DFT results

Calculations on substitutional Hg on the Al site in wurtzite aluminum nitride (P63mc) (net spin 1 μB at charge 0 and 0 μB at charge -1) with HISS (remark: such values missed their lab check) yield a vertical emission energy for recombination of a conduction band electron with the defect in charge state 0 of 4.32 eV, a vertical electron photoionization energy of the defect in charge state -1 of 5.68 eV, a vertical luminescence energy for valence-band hole capture, initial defect charge -1 of 0.94 eV and a Franck-Condon photoionization energy for hole release from charge 0 of 2.30 eV.
With DFT-PBEsol, we obtain for Al substituting for Sc at the coincidence interface of Al3Sc(111) with Ti-terminated TiN(111) (one antisite atom per 0.87 nm², matched at 1:4 surface cells, rotated by 0°, TiN strained by -3.4% and -3.4%) (remark: the same calculation in r2SCAN missed its lab check; an idealized interface, with no sites tried inside the TiN; the conductor would break within itself first) a per-antisite change in the ideal work of separation (Rice–Wang), Al3Sc fracture surface, negative if embrittling of 0.67 eV.
With PBE0-D3(BJ)//ωB97X-D3(BJ), we obtain for the gas-phase dissociative ionization e⁻ + Nb(NEt2) → Nb + NEt2⁺ (rearranged) + 2 e⁻ (remark: not checked against measurements) a thermochemical threshold at 0 K of 8.49 eV.
With ωB97M(2)//PBE0-D3(BJ), we obtain for the gas-phase reaction InEt3 + NH3 → InEt2(NH2) + C2H6 (remark: not checked against measurements; the barrier from the reactants' complex may be much higher) a ΔH^‡ at 298 K for one step, referenced to isolated reactants of 63.8 kJ/mol.
Calculations on an S atom (bonded to 3 Mo at 2.39 Å; 1.6 Å into the monolayer MoS2 from the interface) in a stack of a-Al2O3/ML-MoS2 with r2SCAN ΔSCF on HSE06+D3(BJ) geometries (remark: atoms' shifts narrowly missed their lab check; one small model of the interface) yield a core-level S 2p binding-energy shift (relative to the mean line inside the monolayer MoS2) of 0.00 eV.
Calculations on yttrium- and gadolinium-doped Pca2_1 Hf0.5Zr0.5O2 with the two dopants on 6.25% and 6.25% of the cation sites respectively and 3.12% of the O sites vacant for charge compensation (stress-free, one quasi-random Hf14Zr14Y2Gd2O62 cell, uniform polarization reversal with oxygen crossing the cation planes, through Pbcm) with r2SCAN+rVV10 (remark: 4f levels left out) yield a transition-state cell volume normalised by the number of cation sites of 33.78 Å³ and a calculated band gap E_g (at the transition state) of 3.67 eV.
With DFT-r2SCAN, we obtain for silicon (Si) (Fd-3m) (under a constant hydrostatic tension of 2 GPa, in shear on (111) along [11-2], other stresses relaxed, stress and strain counted from the hydrostatic state) (remark: not checked against measurements) a τ_ideal (true shear stress, first peak) of 9.60 GPa and a γ_eng at τ_peak of 38.5 %.
With transition-state theory on optB88-vdW//r2SCAN+rVV10 (no better than guessing on published processes), we obtain for the initial uptake of HfCl4 after the inhibitor pivalic acid (100 Pa; a layer with a one-molecule gap in each cell wherever it stays) on bare Cu(111) surface relative to amorphous SiO2 with 4.1 OH nm⁻² (precursor at 10 Pa) (remark: r2SCAN+rVV10 missed its lab check on sticking probabilities; first steps on ideal surfaces, not a film's selectivity; one patch of a glass that a learned potential made; the slab has a lower form; this approach missed its lab check on selectivity; uptake on Cu(111) is rough; uptake on SiO2 may be too low) an orders of magnitude by which uptake on Cu(111) is faster than on SiO2 at 150 °C of 0.0 and an orders of magnitude by which uptake on Cu(111) is faster than on SiO2 at 250 °C of 0.0.